We ran r2SCAN meta-GGA on a (100)-oriented surface of Ga3RhCa (I4mm, #107) (film 10.5 angstroms in thickness) and found that its density of states within about 0.2 eV of the Fermi energy is 0.475 states/eV per atom.

We ran r2SCAN meta-GGA on a (110)-oriented surface of Zr3Te (P4/mmm, #123) (film 7.8 angstroms in thickness) and found that its density of states within about 0.2 eV of the Fermi energy is 1.112 states/eV per atom.

When a (10-11)-oriented surface of Fe6MnGe6 (P6/mmm, #191) (film 11.3 angstroms in thickness) is calculated with DFT (PBEsol), the density of states within about 0.2 eV of the Fermi energy is 0.883 states/eV per atom, the electron spin polarization in an energy window around E_F is -28.99 % and the highest spin moment of any atom is 3.624 μB.

We ran r2SCAN-L on the (010) surface of ScHfGe4 (Amm2) (7.6 Å film) and found that its density of states within about 0.2 eV of the Fermi energy is 0.668 states/eV per atom.

When a (010)-oriented surface of GaPd2Ba (Pmmn, #59) (film 13.9 angstroms in thickness) is calculated with r2SCAN meta-GGA, the density of states within about 0.2 eV of the Fermi energy is 0.445 states/eV per atom.

When the (100) surface of Cu7Al3 (C2/m) (19.2 Å film) is calculated with DFT (PBEsol), the density of states within about 0.2 eV of the Fermi energy is 0.309 states/eV per atom.

We ran DFT-LDA on a (100)-oriented surface of Co2CaBP (I4mm, #107) (film 7.2 angstroms in thickness) and found that its density of states within about 0.2 eV of the Fermi energy is 0.531 states/eV per atom.

We ran HSE12 on the (10-10) surface of Y3RhIn2Al3 (P-62m) (6.2 Å film) (remark: doubtful) and found that its density of states within about 0.2 eV of the Fermi energy is 0.571 states/eV per atom.

When rutile VO2 is calculated with r2SCAN meta-GGA, the density of states within about 0.2 eV of the Fermi energy is 0.455 states/eV per atom, the electron spin polarization in an energy window around E_F is 100 % and the highest spin moment of any atom is 0.960 μB.

We ran r2SCAN+SOC on the (100) surface of SrScSb (P4/nmm) (6.8 Å film) and found that its density of states within about 0.2 eV of the Fermi energy is 0.815 states/eV per atom.

When a (110)-oriented surface of GaZnPdRh (P4mm, #99) (film 6.4 angstroms in thickness) is calculated with DFT-LDA, the density of states within about 0.2 eV of the Fermi energy is 0.374 states/eV per atom.

We ran r2SCAN meta-GGA on a (010)-oriented surface of CuAl2 (P21/m, #11) (film 8.4 angstroms in thickness) (remark: doubtful) and found that its density of states within about 0.2 eV of the Fermi energy is 0.264 states/eV per atom.